NiSi (space group P63/mmc), started as NiAs type
functional: TPSS
remark: doubtful: it includes the strain energy of another functional's geometry
total energy with respect to the P213 structure: 76.24 meV/atom

ruthenium monosilicide (space group F-43m)
functional: AM05
total energy with respect to the P213 structure: 1137 meV/atom

cobalt monosilicide (space group P63/mmc)
functional: DFT-PBE
remark: doubtful: it includes the strain energy of another functional's geometry
total energy with respect to the P213 structure: 243.4 meV/atom

MnSi (space group Pm-3m)
functional: DFT-r2SCAN
remark: doubtful: it includes the strain energy of another functional's geometry
total energy with respect to the P213 structure: 201.4 meV/atom

osmium monosilicide (space group P63/mmc), started as wurtzite
functional: DFT (LDA)
total energy with respect to the P213 structure: 917.4 meV/atom

HfSn (space group Pm-3m)
functional: MACE-MPA-0 (machine-learned potential)
total energy with respect to the P213 structure: 212.2 meV/atom

RuAl (space group R-3m)
functional: DFT-PBE
remark: doubtful: it includes the strain energy of another functional's geometry
total energy with respect to the P213 structure: 116.9 meV/atom

FeSi (space group Pm-3m)
functional: MACE-MPA-0 (machine-learned potential)
total energy with respect to the P213 structure: -11.31 meV/atom

MgPt intermetallic (space group R-3m)
functional: r²SCAN+rVV10
remark: doubtful: it includes the strain energy of another functional's geometry
total energy with respect to the P213 structure: 153.7 meV/atom

CsCl-type nickel monoaluminide
functional: DFT-PBEsol
remark: doubtful: it includes the strain energy of another functional's geometry
total energy with respect to the P213 structure: -35.29 meV/atom

SiO2 (space group I41/amd)
functional: non-SCC DFTB (tight binding)
total energy with respect to the P213 structure: 304.5 meV/atom